Calculated properties

When TiAl3-type TaGa3 (-1.2% biaxial strain in the (001) plane) is calculated with DFT-r2SCAN, the average in-plane stress (σxx + σyy)/2 (tensile > 0) is -4.421 GPa.